First-principles data

compound; space group; theory; real relative permittivity (n² − k²) at 633 nm; imaginary permittivity ε″ at 633 nm
YMg3Rh4; P4/mmm; r2SCAN meta-GGA; -3.4; 15
Sr4Ag3Zn; Pmm2; r2SCAN meta-GGA; -8.3; 9.7
Zr6AlSn2; P-62m; r2SCAN meta-GGA; -4.2; 16
Sr2BiF8; Immm; r2SCAN meta-GGA; 1.7; 1.1
MnCoNiSb; F-43m; r2SCAN meta-GGA; 7.2; 26
Sr2MgZn3In4; P-4m2; r2SCAN meta-GGA; -3.9; 23
Nb6VAl; Cmmm; r2SCAN meta-GGA; -7.5; 27
LaNi2Zn; R-3m; r2SCAN meta-GGA; -2.1; 20
Ir2In3; P-3m1; r2SCAN meta-GGA; -1.9; 11
MgAg2Au8; C2/m; r2SCAN meta-GGA; -16; 4.3
Ca3Pt; Cmcm; r2SCAN+rVV10; -7.9; 9.0
Sc2Cu2Ge3; Cmcm; r2SCAN meta-GGA; 8.2; 22
V2CrRu; Fm-3m; r2SCAN meta-GGA; 14; 39
CaAg2Au4Ge; R-3m; r2SCAN meta-GGA; -15; 21
Co3FeS4; P-43m; r2SCAN meta-GGA; 6.2; 12
Ca3Mg7Cu4; C2/m; r2SCAN meta-GGA; -18; 7.5
Mo2RhB2; Immm; r2SCAN meta-GGA; 1.4; 29
MgZrPd2Cu2Al2; P-4m2; r2SCAN meta-GGA; -3.4; 15
BaPt4Bi12; Im-3; r2SCAN+rVV10; -6.1; 24
NbIr; P21/m; r2SCAN meta-GGA; 6.6; 25
ErPt3Al5; Pnma; r2SCAN meta-GGA; -8.7; 15
CaCrC; P4/nmm; r2SCAN+rVV10; 2.5; 11
Hf2V3Ni; R-3m; r2SCAN meta-GGA; -8.4; 27
La2AgGa10; I4/mmm; r2SCAN meta-GGA; -5.4; 30
Y2RhGa6; P-3m1; r2SCAN meta-GGA; -2.9; 21
TaNbMoCr; F-43m; r2SCAN meta-GGA; 3.6; 23
Zr4MnZn3; P4/mmm; r2SCAN meta-GGA; 3.8; 22
Pt12GaSn3; P4/mmm; r2SCAN meta-GGA; 11; 45
LaWGe3; P6_3/mmc; r2SCAN meta-GGA; 13; 18
HfCu6Zn6; Immm; r2SCAN meta-GGA; -15; 15
Y3RuZn8; R3m; r2SCAN meta-GGA; -2.5; 20
Y4IrSn3; Pmm2; r2SCAN meta-GGA; -0.41; 13